DFT results

Compound  Symmetry  System  Theory  Total magnetization of the cell [Bohr magnetons]  Largest local magnetic moment (spin contribution) [Bohr magnetons]
HZO (HfZrO4)  P-4m2  N atom occupying an O lattice site (10-fold site), N doping level: 12.5%  DFT (LDA)  1  0.486